First-principles data

hexagonal Pd2ThBaP2 in P6_3/mmc, #194 / r2SCAN / −ε_1/ε_2 at 532 nm: 0.00 / R(532 nm): 46 % / daylight transmittance at a film thickness of 10 nm: 24 % / reflectivity difference ΔR between polarisations at λ = 532 nm: 5 points